DFT results

| Compound | Space group | Case | Functional | Remark | Result |
|---|---|---|---|---|---|
| Y (yttrium) | No. 194 | γ-line for a rigid shift of 1/3[1̄21̄0] on the (101̄0) plane | r2SCAN | not checked against measurements | γ_usf with in-plane atomic positions held fixed and relaxation along the plane normal 169 mJ/m²; position of the unstable stacking fault as a fraction of the slip vector (normal relaxation only) 0.4; ideal shear strength (atoms relaxed only normal to the slip plane) 2.12 GPa |
| wurtzite GaN co-doped with Zn (4.17% of cation sites) and Zr (4.17% of cation sites) | - | zero stress, one Ga₄₄Zn₂Zr₂N₄₈ special quasirandom structure (SQS) | r²SCAN+rVV10 | - | mean Bader charge on Ga atoms 1.66 e; mean Bader charge on Zn atoms 1.11 e; mean Bader charge on Zr atoms 2.31 e; mean Bader charge on N atoms -1.67 e |
| amorphous SiO2 with 4.1 OH per nm² | - | reaction O-H* + MoO2Cl2 → O-MoO2Cl* + HCl at a full inhibitor layer of (diethylamino)trimethylsilane (bound by SiMe3(NEt2) + H* → SiC3H9* + C4H11N; 2.8 per nm²), 1.45 nm² cell, gas at 10 Pa | transition-state theory on optB88-vdW//r²SCAN+rVV10 | not checked against measurements; one patch of a glass that a learned potential made; the slab has a lower form; with estimated vibrations | activation energy of the reaction from the adsorbed state, from the local Arrhenius slope at 400 °C 1.18 eV; log10 of the rate constant from the adsorbed state in s⁻¹ at 400 °C 2.6; log kb (base 10, backward reaction, s⁻¹) at 400 °C 7.9; decadic logarithm of the reaction probability per incident molecule at 400 °C -10.4 |
| m-hafnium dioxide | - | Ag interstitial defect, minimum-energy geometry along the jump path | r2SCAN | a rival form or path lies close; not checked against measurements | lowest principal value of the force dipole tensor at defect charge q = +1, Fermi level at the top of the valence band (positive when it dilates the crystal) 8.3 eV; intermediate principal value of the elastic dipole tensor (positive = expansive) for charge state +1, Fermi level at the VBM 15.5 eV; highest principal component of the elastic dipole tensor, P_max (charge state +1, Fermi level at the valence band maximum, positive for expansion of the host) 19.0 eV |
| monoclinic zirconium oxide | No. 14 | F interstitial defect, total magnetic moment 2 μB for q = +1 and 1 μB for q = 0, metastable configuration at q = 0 | r2SCAN | the same atoms are lower as another defect; the host also self-traps holes; from an extrapolated curve; such barriers missed their lab check, and real ones can be far lower | classical hole-capture energy barrier from the crossing of the configuration-coordinate curves, initial charge 0 0.25 eV; hole capture barrier from Marcus theory (initial charge state 0) 0.26 eV |
| gas-phase dissociative ionization e⁻ + SiMeEt → SiEt + CH3⁺ + 2 e⁻ | - | - | r²SCAN-D4//ωB97X-D3(BJ) | not checked against measurements | thermodynamic threshold (T = 0 K) 13.07 eV |
| clean Ru(0001) | - | C atom (bonded to 3 H and N; one of 4 alike) of intact adsorbed Hf(NEtMe)4, adsorption density 0.63 nm⁻² | r²SCAN ΔSCF on r²SCAN+rVV10 geometries | its lab check passed, but had no case like this | binding energy Eb of the carbon 1s level with respect to the Fermi energy after calibration to one experimental line 285.39 eV |
| InGaZnO₄ in a low-density amorphous state at 5.24 g/cm³ | - | O atom (bonded to 1 In, 1 Ga and 1 Zn; 3.36 Å from the defect) at an O vacancy (charge +2; the missing O was bonded to 2 Ga and 2 Zn; nearest metals Zn at 1.8 Å, Zn at 2.5 Å, Ga at 2.5 Å, Ga at 2.6 Å and Zn at 3.5 Å) | r2SCAN | such values missed their lab check; a learned potential made the glass; includes a lasting rearrangement of the glass | electric quadrupole coupling constant C_Q of the O-17 nucleus 5.43 MHz; EFG tensor asymmetry 0.21 |
| gaseous PdCpF | - | name: (cyclopentadienyl)fluoropalladium | PBE0-D3(BJ)//ωB97X-D3(BJ) | a ground state's spin is unsure | singlet–triplet electronic energy gap (ES − ET) 0.20 eV |
| dissociation of adsorbed CH₂CCHCCH into adsorbed CHCCHCCH and an adsorbed H atom on Si-terminated PtSi(011) (axes b < a < c) | - | - | optB88-vdW//rev-vdW-DF2 | the same calculation in rev-vdW-DF2 missed its lab check | activation barrier relative to the adsorbed reactant 1.78 eV; ETS − E(gas-phase reactant) -1.54 eV |
| carbon-doped oxide (SiCOH) with one CH3 per Si (amorphous Si₂₂C₂₂O₃₃H₆₆ model) | - | one H2O molecule, at the bottleneck of one simulation cell, centered 1.9 Å from the nearest atom of the unperturbed glass, shortest guest–host contact H···H 1.97 Å | PBE0-D3(BJ) on r²SCAN+rVV10 geometries | not checked against measurements; the glass is a bond-switching model; a lower path may be missing | activation energy for permeation, from the gas phase to the top of the easiest path through the glass -0.17 eV; migration energy Em (deepest site to the peak of the lowest-barrier path across the glass) 0.38 eV |
| gas-phase reaction Mo(OEt)5 → MoH(OEt)4 + MeCHO | - | - | r²SCAN-D4//PBE0-D3(BJ) | not checked against measurements | reaction enthalpy ΔHr at T = 298 K 181.0 kJ/mol |
| ScF3(100) at its fivefold site | - | reaction Sc(PMe3)* + PMe3(g) → Sc(PMe3)2* at a top Sc atom (originally bonded to 5 F), 1.62 nm² cell | ωB97M-V//r²SCAN+rVV10 | not checked against measurements; a state may be metastable; includes a rearrangement of the surface | ΔE of ligand uptake 0.77 eV |
| clean Pt(111) | - | one impact of a neutral 6.8 eV Xe atom, incident at 30° from the normal, on a line that passes 0.53 Å from Pt at the top and 0.58 Å from Pt 2.3 Å below the top, slab at 0 K | r²SCAN molecular dynamics | one trajectory, not a mean | final kinetic energy Ek of the atoms left behind after a 376 fs simulation 2.38 eV; net potential energy gained by the end of the 376 fs simulation 1.20 eV; energy lost to the surrounding solid (modeled as damping) by the end of the simulation at 376 fs 1.41 eV |
| gas-phase dissociation Si(NMe2)3(NEtMe)⁺ → Si(NMe2)3⁺ + NEtMe | - | - | ωB97M-V//ωB97X-D3(BJ) | not checked against measurements | dissociation energy at 0 K 1.84 eV |
| dimerized Ge(100)-(2×1) slab with one Ge–OH and one Ge–H bond per dimer (all Ge–OH on the same side of the row) | - | band of the antisymmetric C-H stretch of CH3 bonded to N (the higher in wavenumber of 2 such; 3 modes per cell) at the reacting site after the step O-H* + Hf(NMe2)4 → O-Hf(NMe2)3* + HNMe2, 1.3 nm² surface cell | rev-vdW-DF2 | the product may have lower forms | harmonic vibrational frequency (intensity-weighted average) 2997 1/cm |